At the AM05 level, Au3InSbBi (P2_1/m, no. 11) shows an electronic DOS in a window of about ±0.4 eV centered on the Fermi energy of 0.418 states/eV per atom.
At the optB88-vdW level, Cd substituting for Zr in rock-salt ZrC (Fm-3m) (25% Cd) shows an electronic DOS in a window of about ±0.4 eV centered on the Fermi energy of 0.346 states/eV per atom.
According to HSE12s, a sheet of NbGeTe4 (Cmc21) (1 layer) has a work function of 4.54 eV.
According to r2SCAN+SOC, HfTi2Al4 (I4/mmm) has an electronic DOS in a window of about ±0.2 eV centered on the Fermi energy of 0.670 states/eV per atom.
According to r2SCAN+D3(BJ), a Cl dopant on an O site (ClO) (site 3 of 3) in Ru2O5 (C2/c, no. 15) (substituted fraction x = 1/20) has a substitutional energy of 2.30 eV.
According to PBEsol+D3, an O dopant on a P site (OP) in SnZnPSb (I2_12_12_1, no. 24) (substituted fraction x = 1/8) (remark: doubtful: it includes the strain energy of another functional's geometry) has a substitutional energy of -1.08 eV.
At the r2SCAN level, the Ca2RaSb2(11-20) surface (P-3m1, no. 164) (10.3 Å thin film) shows a CBM depth below vacuum of 2.35 eV.
According to MS2, RbAg3Se2 (P-3m1) (remark: doubtful: it includes the strain energy of another functional's geometry) has a formation energy per atom of -0.37 eV/atom.
At the r2SCAN level, a neutral W vacancy (VW) (5-fold site) in W2Ta2S7Te (P1, no. 1) (simulation box of 24 atoms) shows an electronic DOS in a window of about ±0.4 eV centered on the Fermi energy of 0.333 states/eV per atom.
At the PBEsol+SOC level, Al3FeMn2 (P4/mmm, no. 123) shows a net spin moment of 0.69 μ_B/atom.
At the PBEsol level, a nanosheet of V2TiHfSe8 shows an electronic DOS in a window of about ±0.4 eV centered on the Fermi energy of 0.530 states/eV per atom, a degree of spin polarisation around E_F of 35.01 % and a max. atomic spin moment m_s of 0.847 μB.
At the PBEsol level, the NiCo2Ta(0001) surface (R-3m, no. 166) (18.5 Å thin film) shows an electronic DOS in a window of about ±0.2 eV centered on the Fermi energy of 0.864 states/eV per atom, a degree of spin polarisation around E_F of -37.08 % and a max. atomic spin moment m_s of 0.844 μB.
At the PBEsol level, NiY2P (Amm2, no. 38) (remark: without LO-TO splitting) shows a top zone-centre optical mode of 287 cm⁻¹.
According to optPBE-vdW, Ge substituting for Sb (site 1 of 3) in Ga7As4Sb3 (P1) (1 in 6) (remark: doubtful: it includes the strain energy of another functional's geometry) has a substitutional energy of 0.41 eV.
According to rSCAN, Sn substituting for Al in Nb2AlC MAX phase (P63/mmc) (25% Sn) has an electronic DOS in a window of about ±0.4 eV centered on the Fermi energy of 0.402 states/eV per atom.
According to PBEsol, a W dopant on an Y site (W_Y) (6-fold site) in VY2O5 (C2/c, no. 15) (substituted fraction x = 1/8) has a total spin magnetic moment of the cell of 7 μB and a max. atomic spin moment m_s of 1.069 μB.
According to WC, a Cd dopant on an Al site (CdAl) in AlCuCr (P4/nmm, no. 129) (substituted fraction x = 1/8) (remark: doubtful: it includes the strain energy of another functional's geometry) has a substitutional energy of 1.45 eV.
At the PET-OMat-S (machine-learned potential) level, Ni3Ti2Si4 (P-3m1, no. 164) shows a bulk modulus B_0 of 141 GPa.
According to rMS-RPBEl, Zr6RuTeSe (P-6) has a formation energy per atom of -0.69 eV/atom.
According to r2SCAN+SOC, TlYGeBr6 (P312, no. 149) (remark: doubtful: it includes the strain energy of another functional's geometry) has a formation energy per atom of -1.47 eV/atom.
At the HSE06 level, a neutral La self-interstitial (La_i) in ScLa2Ge2 (P4/mbm, no. 127) (relative to the pure elements, supercell of 30 atoms) (remark: doubtful: it includes the strain energy of another functional's geometry) shows a formation energy of 3.99 eV.
According to r2SCAN, K3Pb2Cl8 (P-1) has a cell parameter a of 8.569 angstrom, a unit-cell parameter b of 8.851 angstrom, a lattice constant c of 8.892 angstrom, a calculated density of 2.745 g/cm³, a ⟨d_NN⟩ of 2.836 angstrom and an average nearest-neighbor distance around K (CN = 6) of 3.150 angstrom.
According to HSE06, a Co dopant on an Al site (CoAl) in AlCdAgTe3 (Cm, no. 8) (substituted fraction x = 1/6) has a substitutional energy of 1.04 eV.
At the LDA level, Al4CoRhRu2 (R3m, no. 160) (remark: doubtful: it includes the strain energy of another functional's geometry) shows a formation energy per atom of -0.79 eV/atom.